Calculated properties

Si (No. 227), recoil event initiated on the silicon sublattice, single 11.9 eV recoil along [0.69 1 -0.38] in a 144-atom cell at 0 K, 4-fold Si coordination, launched 54° from the vector to a bonded neighbour, initial line of flight passing 1.2 Å from the Si atom 4.3 Å ahead
functional: r2SCAN molecular dynamics
remark: from the last frame, without relaxing
number of vacant Si sites left: 1
number of atoms left out of place (interstitial, shifted or on another element's site): 1
number of atoms that took a like atom's site: 1
final distance of the struck atom from its site: 4.8 Å

amorphous oxide with a metal composition of In:Ga:Zn = 1:3:2, Ga atom (neighbours O at 1.84, 1.84 and 1.84 Å; H at 1.64 Å; nearest metal Zn at 2.97 Å; 1.64 Å from the defect) at an O vacancy holding two H (charge 0; as two H on metals; the missing O was bonded to 2 In, 1 Ga and 1 Zn; nearest metals In at 1.6 Å, Ga at 1.8 Å, Zn at 2.7 Å, In at 3.3 Å and Ga at 3.8 Å)
functional: LAK ΔSCF on r2SCAN geometries
remark: not checked against measurements; a learned potential made the glass; the structure isn't a minimum in HSE06; includes a lasting rearrangement of the glass
core-level Ga 2p binding-energy shift (relative to its element's mean in the defect-free film): -0.14 eV

amorphous InGaZnO4 of low density (5.53 g/cm³), O atom (bonded to 2 In and 1 Ga; 3.05 Å from the defect) at interstitial H (charge -1; as H on metal; nearest metals In at 1.8 Å, In at 2.0 Å, In at 3.3 Å, Zn at 3.4 Å and Ga at 3.4 Å)
functional: LAK on r2SCAN geometries
remark: such values missed their lab check; a learned potential made the glass; usually not the lowest form at this charge
quadrupole coupling C_Q of ¹⁷O: 2.40 MHz

gas-phase dissociative electron attachment e⁻ + n-C5H12 → CH3CHCH2CH2CH3 + H⁻, parent molecule: pentane
functional: ωB97M-V//ωB97X-D3(BJ)
remark: not checked against measurements
thermochemical threshold energy at 0 K: 3.39 eV